DFT results

* amorphous InGaZnO4 (cooled at 270 K/ps), O atom (neighbours Ga at 1.83 Å (which has 4 O), Zn at 1.96 Å (4 O), In at 2.13 Å (6 O)), defect-free, quenched sample 1: HSE06 ΔSCF on r2SCAN geometries (remark: not checked against measurements; a learned potential made the glass) O 1s core-level binding energy shift relative to the O average in the defect-free film -0.07 eV